Computed values

* TiPtS2Se2 (Pm): rev-vdW-DF2 cell volume per atom 20.6 Å^3/atom
* CoNiAs (P-62m): hybrid DFT (HSE06) density of states N(E) averaged over approximately E_F ± 0.2 eV 0.272 states/eV per atom
* SrCo2O3 (Cmmm), shear strain of +2.25% between the [001] and [010] directions: HSE03 (remark: doubtful) largest on-site spin moment 1.711 μB
* InAl3P4 (P-4m2): MACE-MPA-0 (machine-learned potential) cell volume per atom 22.1 Å^3/atom